Simulation summary

LDA gives NiCu (C2/m, monoclinic) ([010] axis strained uniaxially by -1.2%) a unit-cell parameter a of 8.122 angstrom, a unit-cell parameter b of 2.424 angstrom, a cell parameter along the c axis of 4.284 angstrom, a D_calc of 9.760 g/cm^3, a mean distance to the closest neighbouring atom of 2.417 angstrom and a minimum first-shell distance around Ni of 2.411 angstrom.
PBEsol predicts that LaIn2 (Imma, orthorhombic) has a V/N of 27.3 Å3/atom.